| Formula | Space group | Case | Functional | Remark | Formation enthalpy [eV] |
|---|---|---|---|---|---|
| orthorhombic Pd₄BaB | Pnma | neutral Pdᵢ center, 24-atom cell, μ_i = μ_i(pure element) | DFT (r2SCAN) | - | 2.41 |
| orthorhombic ZnTi₄N₂ | Cmcm | neutral V_Zn center, 42-atom cell, μ_i = μ_i(pure element) | SCAN+rVV10 | doubtful: it includes the strain energy of another functional's geometry | 1.91 |
| Sr3Ag2In9 | C2/m | neutral In interstitial, 28-atom cell, from the pure elements | DFT (r2SCAN) | - | 1.40 |
| tetragonal Pt₄IrMg₅ | P4/mmm | neutral Mg_Pt center (next to 8 Mg and 6 Pt), 40-atom cell, μ_i = μ_i(pure element) | DFT (r2SCAN) | - | 1.64 |
| hexagonal La₅Sb₃Br | P6₃/mcm | neutral Br_Sb center, 36-atom cell, μ_i = μ_i(pure element) | DFT (r2SCAN) | - | 0.48 |
| triclinic Zr₇C₂N₅ | P1̄ | neutral N_C center, 28-atom cell, μ_i = μ_i(pure element) | DFT-PBEsol | - | -1.88 |
| monoclinic Al₈CoTi₃ | P2/m | neutral V_Ti center (next to 12 Al), 24-atom cell, μ_i = μ_i(pure element) | DFT (LDA) | doubtful: it includes the strain energy of another functional's geometry | 2.37 |
| monoclinic Cr₂Sc₂CSi₂ | C2/m | neutral Si_C center, 28-atom cell, μ_i = μ_i(pure element) | SevenNet-0 (machine-learned potential) | - | 1.57 |